{"formula": "Na6SbBi", "sg": "P-6m2", "case": "(11-20) surface, 8.0 Å film", "xc": "DFT-PBEsol", "surface energy [J m⁻²]": 0.41}
{"formula": "(0001) lonsdaleite-type Sn surface", "case": "7.6 Å thick hydrogen-passivated film", "xc": "DFT-PBEsol", "electron affinity (EA) [eV]": 4.43}
{"formula": "Cr", "case": "(001) film, ~10 Å thick", "xc": "DFT-PBEsol", "remark": "doubtful", "electron work function [eV]": 4.12}
{"formula": "Sn3S5Se", "sg": "Cm", "xc": "PET-OMat-S+D3(BJ) (machine-learned potential)", "formation energy per atom [eV per atom]": -0.51}
{"formula": "Li2CdZnP2", "sg": "R3m", "case": "Bi substituting for Cd, 14.3% Bi", "xc": "DFT-PBE", "length of lattice vector a [Å]": 4.206, "length of lattice vector c [Å]": 21.13, "average distance from the dopant site to its 10 nearest neighbors [Å]": 3.000, "per-atom volume change ΔV/V_0 [%]": 2.509}
{"formula": "ordered K2Se1.5S1.5", "sg": "P1", "xc": "PET-MAD-S 1.6 (machine-learned potential)", "v_t (polycrystal) [km s⁻¹]": 1.786, "Debye temperature derived from elastic moduli [K]": 191.3}
{"formula": "(11-20) TiNbRu4Al2 surface", "sg": "R-3m", "case": "film 6.4 angstroms in thickness", "xc": "DFT-PBEsol", "average DOS within approximately ±0.2 eV of the Fermi level [states/eV per atom]": 0.668}
{"formula": "Sr2Br2ClI", "sg": "P3m1", "xc": "PET-OMAD-S (machine-learned potential)", "highest zone-center phonon frequency of the computed cell [cm-1]": 178.8}
{"formula": "(0 0 1) IrGe surface", "sg": "Pnma", "case": "film 12.5 angstroms in thickness", "xc": "r2SCAN+rVV10", "remark": "doubtful: it includes the strain energy of another functional's geometry", "surface energy [J m⁻²]": 1.92}
{"formula": "K4Ag2AsP", "sg": "Amm2", "xc": "PW91", "m_e* [m_0]": 0.42}
{"formula": "(1 0 0) CoNiSi2 surface", "sg": "P21", "case": "film 13.2 angstroms in thickness", "xc": "DFT-PBEsol", "average DOS within approximately ±0.2 eV of the Fermi level [states/eV per atom]": 0.339}
{"formula": "ordered InTe0.5Se0.5", "sg": "Cm", "xc": "r2SCAN+rVV10", "harmonic mean of the directional hole effective masses [m_0]": 0.191}
{"formula": "(11-20) hcp Cu surface", "case": "film 7.7 angstroms in thickness", "xc": "DFT-PBEsol", "electron work function [eV]": 4.21, "experiment": "Cu (Fm-3m): work function 4.47 eV (mean of literature values)"}
{"formula": "galena (PbS)", "sg": "Fm-3m", "case": "(1 1 0) surface plane, film 10.4 angstroms in thickness", "xc": "DFT (LDA)", "electron work function [eV]": 4.39, "experiment": "PbS (Fm-3m): work function 4.8 eV"}
{"formula": "ordered Ga0.5Al0.5P", "sg": "P-4m2", "case": "neutral phosphorus on the aluminum site (PAl), 32-atom host supercell, chemical potentials taken from the elemental phases", "xc": "DFT-PBEsol", "defect formation enthalpy ΔH_f [eV]": 3.05}
{"formula": "(11-20) Mg2CdZnO4 surface", "sg": "R-3m", "case": "film 7.7 angstroms in thickness", "xc": "SevenNet-0 (machine-learned potential)", "surface energy [J m⁻²]": 1.54}
{"formula": "HfZr3Ge2Si6", "sg": "C2", "xc": "DFT-PBEsol", "ρ_calc [g/cm^3]": 6.443, "avg. NN distance r_NN [Å]": 2.656, "length of lattice vector a [Å]": 8.971, "unit-cell parameter b [Å]": 8.660, "length of lattice vector c [Å]": 5.082, "β (conventional cell) [degrees]": 90.00}
{"formula": "CdIn2O4", "sg": "I41/amd", "xc": "DFT-PBEsol", "theoretical width of the largest electronic gap close to E_F [eV]": 0.946, "theoretical ε(lowest unoccupied) − ε(highest occupied) [eV]": 0.946}
{"formula": "LaGeSi", "sg": "F222", "xc": "PET-OMAD-S (machine-learned potential)", "average volume per atom [Å3/atom]": 22.0}
{"formula": "C", "sg": "Fd-3m", "case": "(110) surface, 5.0 Å film, hydrogen-capped", "xc": "PBE+D3(BJ)", "ionization potential [eV]": 3.51}
{"formula": "(1 1 0) NaLiSiH6 surface", "sg": "F-43m", "case": "film 10.0 angstroms in thickness", "xc": "DFT-PBE", "ionization potential [eV]": 4.76}
{"formula": "ordered AlAs0.75Sb0.25", "sg": "Amm2", "xc": "DFT-PBE", "K_0 [GPa]": 62}
{"formula": "Fe2Pt3Ni3", "sg": "Pmm2", "xc": "DFT-r2SCAN", "average DOS within approximately ±0.4 eV of the Fermi level [states/eV per atom]": 0.588, "electron spin polarization in an energy window around E_F [%]": -51.23, "highest spin moment of any atom [μ_B]": 3.395}
{"formula": "EuMnCoAs2", "sg": "I-4m2", "xc": "PBEsol+U", "highest spin moment of any atom [μ_B]": 6.710}